Simulation summary

Crystal & Symmetry & Case & Functional & Remark & Result \\
\hline
Cd5SSeTe3 & Cm & (010) surface, 8.9 Å film & HSE06 hybrid DFT & - & mean nearest-neighbor separation 2.645 Å; height difference between the highest and lowest nuclei in the film 7.476 Å; closest atom–atom distance 2.482 Å \\
tetragonal TaP & I4$_{1}$md, No. 109 & (100)-oriented surface, thickness t = 8.3 Å & r2SCAN meta-GGA & - & mean nearest-neighbor separation 2.463 Å; height difference between the highest and lowest nuclei in the film 6.761 Å; closest atom–atom distance 2.363 Å \\
monoclinic NiNaO$_{2}$ & P2$_{1}$/c, No. 14 & (010)-oriented surface, thickness t = 7.5 Å & r2SCAN meta-GGA & - & mean nearest-neighbor separation 1.986 Å; height difference between the highest and lowest nuclei in the film 6.350 Å; closest atom–atom distance 1.861 Å \\
monoclinic AuClTe$_2$ & Cm & (010) face, 8.0 Å thick film & r2SCAN meta-GGA & - & mean nearest-neighbor separation 2.586 Å; height difference between the highest and lowest nuclei in the film 7.962 Å; closest atom–atom distance 2.356 Å \\
CaCu3 & R-3m & (11-20) surface, 8.2 Å film & r2SCAN meta-GGA & - & mean nearest-neighbor separation 2.501 Å; height difference between the highest and lowest nuclei in the film 6.096 Å; closest atom–atom distance 2.378 Å \\
Zr6SiSb2 & P-62m & (10-10) surface, 19.5 Å film & r2SCAN meta-GGA & - & mean nearest-neighbor separation 2.824 Å; height difference between the highest and lowest nuclei in the film 17.71 Å; closest atom–atom distance 2.677 Å \\
NiCo$_{2}$TaSi$_{5}$ & - & (11-20) film, roughly 8 angstroms thick, using the ordered phase's crystallographic axes, outermost cobalt atoms replaced by iridium & GGA-PBEsol & - & mean nearest-neighbor separation 2.321 Å; thickness d from the bottommost to the topmost atom 6.073 Å; nearest-neighbour separation between a substitutional atom and the host film 2.382 Å \\
tetragonal Al$_{2}$Ta$_{3}$ & P4/mbm, No. 127 & (100)-oriented surface, thickness t = 17.3 Å & r2SCAN meta-GGA & - & mean nearest-neighbor separation 2.597 Å; height difference between the highest and lowest nuclei in the film 16.10 Å; closest atom–atom distance 2.467 Å \\
tetragonal Ag$_{4}$Au$_{4}$Pt & I4/mmm, No. 139 & (001)-oriented surface, thickness t = 8.2 Å & r2SCAN meta-GGA & - & mean nearest-neighbor separation 2.821 Å; height difference between the highest and lowest nuclei in the film 6.209 Å; closest atom–atom distance 2.791 Å \\
PdY$_{5}$Te$_{4}$ & - & (110) film, roughly 13 angstroms thick, using the ordered phase's crystallographic axes, outermost tellurium atoms replaced by sulfur & GGA-PBEsol & - & mean nearest-neighbor separation 2.770 Å; thickness d from the bottommost to the topmost atom 11.47 Å; nearest-neighbour separation between a substitutional atom and the host film 2.680 Å \\
orthorhombic Pb$_{2}$MgSSe$_{2}$ & Imm2, No. 44 & (100)-oriented surface, thickness t = 10.2 Å & r2SCAN meta-GGA & - & mean nearest-neighbor separation 2.733 Å; height difference between the highest and lowest nuclei in the film 8.463 Å; closest atom–atom distance 2.436 Å \\
Ga$_{3}$Co$_{4}$V & - & (100) film, parent-cubic {110} orientation, thickness of about 8 Å, with replacement of the outermost cobalt by copper & GGA-PBEsol & - & mean nearest-neighbor separation 2.424 Å; thickness d from the bottommost to the topmost atom 6.465 Å; nearest-neighbour separation between a substitutional atom and the host film 2.437 Å \\
monoclinic Sn$_{3}$Ba$_{2}$O$_{8}$ & C2/m, No. 12 & (110)-oriented surface, thickness t = 5.7 Å & HSE06 hybrid DFT & - & mean nearest-neighbor separation 2.101 Å; height difference between the highest and lowest nuclei in the film 3.946 Å; closest atom–atom distance 1.924 Å \\
B5As3Sb2 & C2 & (100) surface, 11.7 Å film & r2SCAN meta-GGA & - & mean nearest-neighbor separation 2.015 Å; height difference between the highest and lowest nuclei in the film 11.27 Å; closest atom–atom distance 1.595 Å \\
monoclinic In$_{2}$Ag$_{2}$Au$_{3}$ & C2/m, No. 12 & (100)-oriented surface, thickness t = 5.9 Å & GGA-PBEsol & - & mean nearest-neighbor separation 2.806 Å; height difference between the highest and lowest nuclei in the film 4.693 Å; closest atom–atom distance 2.793 Å \\
tetragonal Ru$_{2}$BaBP & I4mm, No. 107 & (100)-oriented surface, thickness t = 8.0 Å & GGA-PBEsol & - & mean nearest-neighbor separation 2.327 Å; height difference between the highest and lowest nuclei in the film 6.316 Å; closest atom–atom distance 2.018 Å \\
orthorhombic Zn$_{3}$Ca$_{2}$Ge & Pmc2$_{1}$, No. 26 & (110)-oriented surface, thickness t = 7.6 Å & GGA-PBEsol & - & mean nearest-neighbor separation 2.669 Å; height difference between the highest and lowest nuclei in the film 6.519 Å; closest atom–atom distance 2.439 Å \\
orthorhombic WHfMn$_{2}$O$_{8}$ & Cmmm, No. 65 & (010)-oriented surface, thickness t = 10.5 Å & HSE06 hybrid DFT & not the ground state & mean nearest-neighbor separation 1.914 Å; height difference between the highest and lowest nuclei in the film 9.567 Å; closest atom–atom distance 1.805 Å \\
monoclinic Cr$_{2}$Sr$_{3}$O$_{8}$ & C2, No. 5 & (100)-oriented surface, thickness t = 4.3 Å & r2SCAN meta-GGA & - & mean nearest-neighbor separation 1.888 Å; height difference between the highest and lowest nuclei in the film 4.263 Å; closest atom–atom distance 1.660 Å \\
rhombohedral ZnCuIrSr & R3m, No. 160 & (11-20)-oriented surface, thickness t = 4.3 Å & r2SCAN meta-GGA & - & mean nearest-neighbor separation 2.546 Å; height difference between the highest and lowest nuclei in the film 2.525 Å; closest atom–atom distance 2.422 Å \\
monoclinic KGeF$_{2}$Cl & P2$_{1}$/m, No. 11 & (010)-oriented surface, thickness t = 5.9 Å & HSE06 hybrid DFT & - & mean nearest-neighbor separation 2.091 Å; height difference between the highest and lowest nuclei in the film 5.496 Å; closest atom–atom distance 1.808 Å \\
trigonal Bi$_{2}$Ti$_{6}$N & P-3m1, No. 164 & (0001)-oriented surface, thickness t = 19.2 Å & r2SCAN meta-GGA & - & mean nearest-neighbor separation 2.272 Å; height difference between the highest and lowest nuclei in the film 17.62 Å; closest atom–atom distance 2.045 Å \\
Au$_{2}$K$_{2}$Cs & - & (100) film, roughly 10 angstroms thick, using the ordered phase's crystallographic axes, outermost potassium atoms replaced by sodium & GGA-PBEsol & - & mean nearest-neighbor separation 3.078 Å; thickness d from the bottommost to the topmost atom 7.641 Å; nearest-neighbour separation between a substitutional atom and the host film 2.958 Å \\
rhombohedral Ba$_{4}$SSe$_{3}$ & R-3m, No. 166 & (11-20)-oriented surface, thickness t = 6.9 Å & HSE06 hybrid DFT & - & mean nearest-neighbor separation 3.203 Å; height difference between the highest and lowest nuclei in the film 4.616 Å; closest atom–atom distance 3.137 Å \\
ReTe2 & P-1 & sheet, 2 layers & HSE06+D3 & - & mean nearest-neighbor separation 2.632 Å; thickness d from the bottommost to the topmost atom 11.15 Å; average interlayer distance d 7.047 Å \\
tetragonal InPdZr$_{6}$ & I4/mmm, No. 139 & (100)-oriented surface, thickness t = 4.4 Å & r2SCAN meta-GGA & - & mean nearest-neighbor separation 2.859 Å; height difference between the highest and lowest nuclei in the film 3.284 Å; closest atom–atom distance 2.679 Å \\
rhombohedral Zn$_{2}$Cd$_{2}$S$_{3}$Te & R3m, No. 160 & (11-20)-oriented surface, thickness t = 8.1 Å & r2SCAN meta-GGA & - & mean nearest-neighbor separation 2.404 Å; height difference between the highest and lowest nuclei in the film 7.731 Å; closest atom–atom distance 2.257 Å \\
orthorhombic B$_{2}$NP & Pmc2$_{1}$, No. 26 & (110)-oriented surface, thickness t = 12.5 Å & HSE06 hybrid DFT & - & mean nearest-neighbor separation 1.642 Å; height difference between the highest and lowest nuclei in the film 11.34 Å; closest atom–atom distance 1.411 Å \\
tetragonal VTi & P4/nmm, No. 129 & (001)-oriented surface, thickness t = 12.9 Å & r2SCAN meta-GGA & - & mean nearest-neighbor separation 2.611 Å; height difference between the highest and lowest nuclei in the film 10.93 Å; closest atom–atom distance 2.553 Å \\
L12 Pd$_{3}$Pu & - & (111)-oriented surface, thickness t = 4.7 Å & GGA-PBEsol & - & mean nearest-neighbor separation 2.769 Å; height difference between the highest and lowest nuclei in the film 2.531 Å; closest atom–atom distance 2.744 Å \\
SrPd2Si2 & - & (100) film, about 8 Å thick, with Zn for the outermost Pd & GGA-PBEsol & - & mean nearest-neighbor separation 2.588 Å; thickness d from the bottommost to the topmost atom 6.506 Å; nearest-neighbour separation between a substitutional atom and the host film 2.427 Å \\
rhombohedral Al$_{4}$InP$_{4}$As & R3m, No. 160 & (11-20)-oriented surface, thickness t = 5.9 Å & HSE06 hybrid DFT & - & mean nearest-neighbor separation 2.365 Å; height difference between the highest and lowest nuclei in the film 4.640 Å; closest atom–atom distance 2.312 Å \\